| compound | system | method | remark | Si 2p3/2 core ionization energy (relative to the vacuum level of the surface with no adsorbate, calibrated using one experimental peak) [eV] | silicon 2p3/2 core-electron binding energy shift (ΔCEBE) from the same level in the substrate [eV] |
|---|---|---|---|---|---|
| Si(100)-(2×1), with one Cl on each dimer atom | surface Si atom (bonded to 3 Si, and to C of the adsorbate; 1.9 Å below the adsorbate-free surface's top heavy atom) beside reacted Hf(MeCp)2Me(OMe) (split into C13H17ClHfO (with Cl from the slab, with no bond to the surface) and CH3 (on Si)), coverage 0.42 per nm² | HSE06 ΔSCF on r²SCAN+rVV10 geometries | its lab check passed, but had no case like this; other products may be lower | 105.14 | 0.07 |